First-principles data

At the r2SCAN level, wurtzite ZnO containing 33.3 at.% magnesium relative to total cations ((0001) film, in-plane biaxial strain +3%, a single quasi-random Zn32Mg16O48 configuration) (remark: not checked against measurements) shows an electromechanical coupling kt² of 30.2 %. According to rev-vdW-DF2, an adlayer of TaCp on Si-terminated TaSi2(10-12) (slab area 1.53 × 10⁻¹⁴ cm² per cell) (remark: not checked against measurements) has a mean formation energy per adsorbate (0.7 per nm², against Ta(s), CH4(g) and H2(g)) of 3.59 eV and a mean formation energy per adsorbate (1.3 per nm², against Ta(s), CH4(g) and H2(g)) of 3.62 eV. According to r2SCAN, an O atom (bonded to 3 In; 3.32 Å from the defect) at interstitial H (charge -1; as a hydroxyl; nearest metals In at 2.7 Å, In at 2.8 Å, In at 2.8 Å, In at 2.8 Å and In at 2.9 Å) in amorphous In-Zn mixed oxide with a molar In-to-Zn ratio of 5:1 (remark: such values missed their lab check; a learned potential made the glass; metals trap two of the electrons, and in HSE06 such forms are almost never as stable as charge +1; includes a lasting rearrangement of the glass) has a quadrupole coupling C_Q of ¹⁷O of 4.97 MHz and a field-gradient asymmetry η of 0.24. According to r²SCAN+rVV10//rev-vdW-DF2, the reaction MoO2(acac)2* + O* → MoO2(CH3C(O)CHC(CH2)O)(acac)* + OH* on Mo(111) (acac: acetylacetonate) (remark: this method puts whole depositions too far uphill) has a reaction energy (each species adsorbed separately) of -0.80 eV. At the ωB97M-V//ωB97X-D3(BJ) level, the gas-phase dissociative electron attachment e⁻ + CaMe2 → CaMe + CH3⁻ (remark: not checked against measurements) shows a thermochemical threshold energy at 0 K of 2.21 eV. At the PBE0-D3(BJ)/SMD//B3LYP-D4 level, the aqueous cleavage of the Si-Si bond of SiH2(OH)-SiH2CH3 (a cluster model of carbon-doped silicon) by HF (extra explicit waters: 3, etchant: 1 M, mechanism: associative) (remark: this method missed its lab check; in ωB97M-V/SMD it lies below a neighboring minimum, so is no barrier from that side) shows a Gibbs energy of the first transition state relative to the separated reactants (Si-F forms and 2 H transfers, 25 °C) of 58.0 kJ/mol. At the harmonic transition-state theory on RPBE//rev-vdW-DF2 level, CH3CC(a) → CH2CC(a) + H(a) on the Si-terminated (111) face of CoSi2 shows a log10 of the forward rate constant in s⁻¹ (200 °C) of -2.7, a log10 of the forward rate constant in s⁻¹ (300 °C) of 0.0, a log10 of the forward rate constant in s⁻¹ (400 °C) of 1.8 and a log10 of the backward rate constant in s⁻¹ (300 °C, per site at unit coverages) of 3.7. According to ωB97M-V//r²SCAN+rVV10, trimethylaluminium adsorbed on a full inhibitor layer of acetic acid (bound by AcOH + OH* → C2H3O2* + H2O; 5.4 per nm²) on a-Al2O3 with a surface OH coverage of 7.2 per nm² (1.11 nm² of surface per supercell) (remark: not checked against measurements; one patch of a glass that a learned potential made; the reference layer relaxed to a lower form; the slab has a lower form) has a molecular adsorption energy (negative if bound) of -1.35 eV. According to transition-state theory on rev-vdW-DF2//r²SCAN+rVV10, MoO2Cl2 adsorbed on bare Pt(111) slab (1.07 nm² supercell, gas pressure 10 Pa) (remark: this method missed its lab check on desorption; its electronic state is in doubt; the adsorbed molecule has a nearly broken bond) has a log10 of the equilibrium fractional coverage by the intact molecule, ignoring reactions (250 °C) of -2.9. At the rev-vdW-DF2 level, SH on unpassivated, bare Cu(111) (non-dissociative adsorption, θ = 1.14 nm⁻²) (remark: the same calculation in r2SCAN+rVV10 missed its lab check) shows an adsorption energy (negative if bound) of -2.74 eV. At the LAK on r²SCAN geometries level, a Ga atom (bonded to 5 O; to 4 O without the defect; 2.95 Å from the defect) at interstitial H (charge -1; as a hydroxyl; nearest metals Zn at 2.6 Å, In at 2.7 Å, In at 2.7 Å, In at 2.7 Å and In at 2.9 Å) in a-InGaZnO4 obtained at a quenching rate of 270 K ps⁻¹ (remark: such values missed their lab check; a learned potential made the glass; it may ionize in a larger cell; metals trap two of the electrons, and in HSE06 such forms are almost never as stable as charge +1; the sign means little, as η is near 1) shows a quadrupole coupling C_Q of ⁷¹Ga of -16.0 MHz. At the r²SCAN+rVV10 level, O2 adsorbed on amorphous Si3N4 with 4.3 NH2 and 4.3 NH per nm² (non-dissociative adsorption, θ = 0.86 nm⁻²) (remark: one small patch, and a learned potential made the glass; the surface is metastable, as it has a lower form; at best metastable, as a reacted form is lower in r2SCAN+rVV10) shows a deformation energy of the surface of 0.00 eV, a deformation energy of the adsorbate of 0.00 eV, an interaction energy of the deformed adsorbate and surface of -0.18 eV, a nonlocal dispersion term of the adsorption energy of -0.12 eV, a zero-point energy change on adsorption of 0.02 eV and a highest harmonic wavenumber of the adsorbate of 1601 cm-1. At the r2SCAN level, slip on (101) with slip vector [010] in titanium disilicide (space group No. 70) (glide-plane interlayer distance 1.04 Å, b the shortest and c the longest cell axis) shows a slip vector length of 4.778 Å. At the LAK on r²SCAN geometries level, a Ga atom (neighbours O at 1.86, 1.88, 1.88, 2.10 and 2.12 Å; nearest metal Ga at 2.88 Å; 5.93 Å from the defect) at an O vacancy holding one H (charge 0; as H on metal; the missing O was bonded to 2 Ga; nearest metals Ga at 1.8 Å, Ga at 2.5 Å, Zn at 2.7 Å, Ga at 2.8 Å and Zn at 3.0 Å) in amorphous mixed oxide of indium, gallium and zinc in the atomic proportions 1:4:1 (remark: a learned potential made the glass; this form is never the stable one in HSE06) shows a net s spin on the atom (in its PAW sphere) of 0.004 electrons, a net p spin on the atom (in its PAW sphere) of 0.003 electrons and a net d spin on the atom (in its PAW sphere) of 0.001 electrons. According to r2SCAN, Ca-doped tetragonal (P42/nmc) Hf0.25Zr0.75O2 with Ca on 3.12% of cation sites and compensating vacancies on 1.56% of O sites (zero pressure, one Zr24Hf7CaO63 SQS) (remark: not checked against measurements) has a mean optical permittivity of 4.94. According to PBEsol on HSE06 geometries, the Vac_La defect in A-lanthanum(III) oxide (charge -2, spin 1/2, about Cs symmetry, nucleus: La with 7 O at 2.29 to 2.93 Å, 4.86 Å from the atom with the most spin) (remark: this charge is never the stable one; the state is in doubt) has a net spin on the atom (in its Voronoi cell) of 0.015 electrons. According to rev-vdW-DF2, the band of the torsion of OH bonded to Si (mixed with the motion of the slab's own bonds; 6 modes per cell) on Si(111) slab bearing a single chemisorbed OH on every top-layer atom (computational cell 1.2 nm² in area) (remark: not checked against measurements; an idealized termination) has an infrared intensity (per cell, field normal to the surface) of 0.0 km/mol. According to r2SCAN, an O atom (bonded to 1 In and 3 Zn; 3.60 Å from the defect) at interstitial H (charge -1; as a hydroxyl; nearest metals Zn at 2.4 Å, Zn at 2.5 Å, Zn at 2.5 Å, Ga at 2.7 Å and In at 2.8 Å) in amorphous mixed oxide of indium, gallium and zinc in the atomic proportions 5:1:6 (remark: not checked against measurements; a learned potential made the glass; it may ionize in a larger cell; metals trap two of the electrons, and in HSE06 such forms are almost never as stable as charge +1; includes a lasting rearrangement of the glass; without the cell's charged background, about 0.2 eV higher per unit of positive charge; with the core hole its sign may differ) has an initial-state O 1s binding-energy shift (relative to its element's mean in the defect-free film) of -0.23 eV and an initial-state O 1s binding-energy shift (relative to the same atom without the defect) of -0.20 eV. According to LAK on r²SCAN geometries, an O atom (bonded to 3 Ga; 2.56 Å from the defect) at an O vacancy (charge 0; the missing O was bonded to 3 Ga; nearest metals Ga at 1.4 Å, Ga at 1.5 Å, Ga at 2.3 Å, Ga at 2.7 Å and Ga at 3.4 Å) in amorphous In-Ga mixed oxide with a molar In-to-Ga ratio of 1:5 (remark: such values missed their lab check; a learned potential made the glass; includes a lasting rearrangement of the glass) has a quadrupole coupling C_Q of ¹⁷O of 4.83 MHz. According to transition-state theory on rev-vdW-DF2//r²SCAN+rVV10, the reaction MoO2Cl2 → MoO2Cl* + Cl* at a full inhibitor layer of hexafluoroacetylacetone (enol) (bound by Hhfac → C5HO2F6* + ½ H2; 2.8 per nm²) on bare TiN(100) slab (1.78 nm² supercell, gas pressure 10 Pa) (remark: not checked against measurements; an unconfirmed saddle; with estimated vibrations) has a log10 of the reverse rate constant in s⁻¹ (400 °C) of 11.2. At the transition-state theory on r²SCAN+rVV10 level, the reaction Si-O + HF → Si-F + H-O of one molecule with one Si-O bond in MgSiO3 in the amorphous state (single typical site, bond length 1.7 Å, target Si coordination: 4 O, leaving O coordination: 2 Si and 1 Mg, angles to the bond at O: 110°, 111°) (remark: not checked against measurements; a learned potential made the glass; other bonds change too; the search is unsure in glasses with a metal; rough, as the saddle's unstable mode wasn't resolved; no tunnelling or back reaction) shows a log10 of the rate constant in s⁻¹ (once the molecule is beside the bond, 400 °C) of 11.7, a log10 of the rate per bond in s⁻¹ (in equilibrium with the gas at 1 bar, 400 °C) of -5.5, a log10 of the rate constant in s⁻¹ (once the molecule is beside the bond, 900 °C) of 12.2 and a log10 of the rate per bond in s⁻¹ (in equilibrium with the gas at 1 bar, 900 °C) of -0.9. According to ωB97M-V//ωB97X-D3(BJ), the gas-phase reaction Hf(CH3CH(CH3)O)4 + SiH3OH → Hf(CH3CH(CH3)O)3(OSiH3) + CH3CH(CH3)OH (second reactant: a molecular model of a lone silanol, in its smallest model; surface modeled: silica) (remark: not checked against measurements) has a reaction enthalpy at 298 K of -23.9 kJ/mol, a Gibbs energy of reaction at 100 °C and 1 bar of -29.0 kJ/mol, a Gibbs energy of reaction at 200 °C and 1 bar of -30.5 kJ/mol, a Gibbs energy of reaction at 300 °C and 1 bar of -31.9 kJ/mol and a Gibbs energy of reaction at 400 °C and 1 bar of -33.3 kJ/mol. At the RPBE//rev-vdW-DF2 level, SiH2CH3 dissociation into CH3 and SiH2 on the Si-terminated (011) surface of MnP-type RhSi (lattice axes b < a < c) shows an activation barrier from the adsorbed reactant of 0.85 eV. According to B2GP-PLYP-D3(BJ)//ωB97X-D3(BJ), dissociative ionization of gas-phase SiFBrI2 by electron impact to give SiFBrI⁺ + I + 2e⁻ (remark: not checked against measurements) has a thermochemical threshold energy at 0 K of 10.71 eV. At the r²SCAN with semicore states level, an In atom (bonded to 5 O at 2.09 to 2.21 Å) in amorphous In-Ga-Zn oxide (In:Ga:Zn = 1:1:2) (defect-free, quenched sample 6) (remark: such values missed their lab check, which had only other elements; a learned potential made the glass) shows a quadrupole coupling C_Q of ¹¹⁵In of 239 MHz. At the binary-encounter-Bethe (BEB) theory on Hartree-Fock orbitals with an ωB97M-V threshold level, gaseous GaMe(OH)2 (name: dihydroxo(methyl)gallium) (remark: not checked against measurements) shows a total electron-impact ionization cross section at 12 eV of 0.0820 Å², a total electron-impact ionization cross section at 15 eV of 0.610 Å², a total electron-impact ionization cross section at 20 eV of 2.41 Å², a total electron-impact ionization cross section at 30 eV of 5.23 Å², a total electron-impact ionization cross section at 50 eV of 7.93 Å² and a total electron-impact ionization cross section at 70 eV of 8.80 Å². At the optB88-vdW//r²SCAN+rVV10 level, the reaction Hf(OtBu)4 → Hf(OtBu)3* + OtBu* (Hf(OtBu)4 = tetrakis(tert-butoxo)hafnium) at a full inhibitor layer of bis(dimethylamino)dimethylsilane (bound by SiMe2(NMe2)2 → SiC6H17N2* + ½ H2; 1.9 per nm²), less one molecule per cell, on bare Ru(0001) slab (1.57 nm² of surface per supercell) (remark: not checked against measurements; a product has no bond to the surface, and might desorb) shows a reaction energy (from the separated reactants to the adsorbed products) of 0.40 eV. At the r²SCAN+rVV10//rev-vdW-DF2 level, the reaction CH3I* → CH3* + I* on Si-terminated tetragonal MoSi2(112) (remark: not checked against measurements) shows a reaction energy (each species adsorbed separately) of -2.30 eV. According to LDA, layered hexagonal (held flat) GaN with Lu on 50% of the cation sites (stress-free, one quasi-random Ga24Lu24N48 cell) (remark: not checked against measurements) has a lattice constant a of 3.582 Å and a lattice constant c of 4.622 Å. At the PBEsol on r²SCAN geometries level, the Ge_Ni defect in nickel monoaluminide (space group No. 221) (remark: not checked against measurements) shows a solution energy (against bulk Ge and bulk Ni) of 2.27 eV. At the rev-vdW-DF2 level, a bilayer of α-In2Se3-type Ga2Se3 (fourfold side down) on α-In2Se3-type Ga2Se3 (fourfold side up) in AcBbA AbBcA stacking (anion positions in capital letters, lowest atomic plane first) (remark: not checked against measurements; sensitive to the choice of valence shells) shows an energy relative to AcBbA BcCaB stacking of 72.73 meV per unit cell and an interlayer spacing between the facing atomic planes of 3.895 Å. At the LDA level, zincblende Al0.83Sc0.17N with 16.7% Ga cation substitution (zero pressure, one Al32Sc8Ga8N48 SQS) (remark: not checked against measurements) shows an energy relative to the wurtzite phase of 62.0 meV per formula unit.